First-principles data

## bare NiSi(010), in the setting Pnma, whose b is the shortest axis, surface Ni atom (bonded to H and 4 Si, and to C and B of the adsorbate; 0.2 Å above the adsorbate-free surface's top heavy atom) beside intact adsorbed BMe3, coverage 0.89 per nm²
RPBE ΔSCF on r2SCAN+rVV10 geometries results
remark: its lab check passed, but had no case like this; the thin slab distorts; the surface is metastable, as it has a lower form; its calibration, in a metal, may not carry over
E_B(Ni 2p3/2) (E_F = 0, calibrated to one experimental line): 853.11 eV

## adsorbate-free Ni(111), surface Ni atom (bonded to H and 9 Ni, and to N of the adsorbate; 0.2 Å above the adsorbate-free surface's top heavy atom) beside the adsorbed product of the step NH3 → NH2* + H* (NH3 dissociates at a bond to H), adsorbed at an areal density of 1.20/nm²
PBEsol ΔSCF on r2SCAN+rVV10 geometries results
remark: its calibration, in a metal, may not carry over; the product may have lower forms; about the mean of a spin-split line
E_B(Ni 2p3/2) (E_F = 0, calibrated to one experimental line): 852.24 eV